{"compound": "RuC4O4I2", "space_group": "No. 15", "method": "r²SCAN + spin-orbit coupling", "r2SCAN band gap with spin-orbit coupling [eV]": 2.42}
{"compound": "Ti4Ta4W3", "space_group": "No. 12", "method": "r²SCAN", "Ti 3d electron count per atom (filled states)": 2.9, "centre of gravity of the occupied Ti 3d states with respect to the Fermi energy [eV]": -1.47, "Ta 5d electron count per atom (filled states)": 4.1, "centre of gravity of the occupied Ta 5d states with respect to the Fermi energy [eV]": -1.95, "W 5d electron count per atom (filled states)": 5.1, "centre of gravity of the occupied W 5d states with respect to the Fermi energy [eV]": -2.01}
{"compound": "SrAs", "space_group": "P-6m2", "method": "r²SCAN+rVV10", "me* [mₑ]": 0.17}
{"compound": "Ca2Pd5Zn4", "space_group": "No. 69", "method": "r²SCAN", "spectral width of the hyperbolic regime [eV]": 0.00, "mean imaginary dielectric constant ε₂ due to interband transitions at wavelengths of 800 to 2500 nm": 33}